Co4Pt5Ni4 (space group I4/m) by r2SCAN -> total magnetic moment per atom 0.99 μB/atom
Ti5CuAl4 (space group P4/mmm) by PBEsol -> electronic DOS in a window of about ±0.4 eV centered on the Fermi energy 0.892 states/eV per atom
Y8ZnTe4Se3 (space group R-3m), neutral Te-site vacancy (V_Te) (site 1 of 2), 32-site supercell, all Δμ = 0 relative to the elemental phases by PBEsol -> formation enthalpy 3.92 eV
monazite-type LaCrO4 by HSE12 -> theoretical energy gap between occupied and unoccupied states 3.005 eV, maximum site-projected spin moment 0.831 μ_B
Sr8AuAs5 (space group I-4), neutral As-site vacancy (V_As) (site 2 of 2), 28 atoms per supercell by PBEsol -> theoretical largest energy gap near the Fermi level 0.514 eV, theoretical energy gap between occupied and unoccupied states 0.000 eV
ordered AlP0.6Sb0.4 (space group Imm2), (100)-oriented surface, 4.1 Å thick by HSE06 -> electron affinity 3.49 eV
Nb2NiAs (space group P21/m) by SevenNet-0 (machine-learned potential) -> average volume per atom 15.5 Å3/atom
chalcopyrite ZnSiP2 (space group I-42d), Rh substituting for Zn (Rh_Zn), substitution level 1/8 by WC (remark: doubtful: it includes the strain energy of another functional's geometry) -> substitution energy 0.80 eV
TiMo5Al2 (space group P-4m2) by MACE-MPA-0 (machine-learned potential) -> bulk modulus K 231 GPa
Ba2AgCu (space group R3m), (11-20) surface, 4.6 Å film by SG4 -> electronic DOS in a window of about ±0.2 eV centered on the Fermi energy 0.618 states/eV per atom
LaSc3Al8 (space group Cm), neutral Sc-site vacancy (V_Sc) (next to 12 Al and 4 Sc), 36 atoms per supercell by HSE03+SOC -> electronic DOS in a window of about ±0.4 eV centered on the Fermi energy 0.477 states/eV per atom
HfZrNb2N4 (space group P-1), S substituting for N (next to 1 Hf, 3 Nb and 2 Zr), 1 in 16 by SevenNet-0 (machine-learned potential) -> substitution energy 1.64 eV
Sc2NiIn (space group P4/mmm), (110)-oriented surface, 11.2 Å thick by LDA (remark: doubtful: it includes the strain energy of another functional's geometry) -> γ_surf 1.38 J/m²
BaSr2Zn (space group P4/mmm), (110) surface, 5.6 Å film by PBEsol -> E_vac − E_F 2.55 eV
Ti6Ga2C (space group P4/mmm), neutral interstitial C (C_i), 36 atoms per supercell by HSE06 -> electronic DOS in a window of about ±0.4 eV centered on the Fermi energy 0.578 states/eV per atom
rocksalt TiC (space group Fm-3m), Lu substituting for Ti (Lu_Ti), substitution level 1/16 by r2SCAN -> substitution energy 2.12 eV